Calculated properties

| Crystal | Space group | System | Theory | Mean atomic volume [Å^3/atom] |
|---|---|---|---|---|
| GaGeAs | #166 | - | DFT (PBEsol) | 22.9 |
| MnInSn | #47 | - | PET-OMat-S (machine-learned potential) | 21.9 |
| In5B2AsSb6 | #160 | - | DFT (r2SCAN) | 29.3 |
| TaVCo2Sb2 | P-4m2 | - | optB86b-vdW | 17.0 |
| Mo3S3Se2Te | #156 | - | r2SCAN+rVV10 | 20.0 |
| MgCd5S2Te4 | #156 | at a pressure of 6 GPa | DFT (r2SCAN) | 28.3 |
| SrAgLiSi2 | #119 | - | SevenNet-l3i5 (machine-learned potential) | 20.5 |
| CsHSe3 | P21 | - | PBE0 | 33.7 |
| LiSbSe2 | #166 | - | PET-OMat-S (machine-learned potential) | 23.5 |
| kesterite Cu2ZnGeS4 | I-4 | +1% biaxial strain in the (100) plane | DFT (PBEsol) | 18.3 |
| RbAgZnS2 | #15 | - | DFT (r2SCAN) | 24.0 |
| Zn2InN | #166 | - | SevenNet-l3i5 (machine-learned potential) | 16.0 |
| MoZn2Ga | #123 | - | vdW-DF2 | 16.1 |
| Nb5Zn | #65 | - | MACE-MPA-0 (machine-learned potential) | 17.4 |
| BaCaZnIn | #216 | - | r2SCAN+rVV10 | 31.2 |
| Mg3AlB8 | #191 | - | MS-B86bl | 9.4 |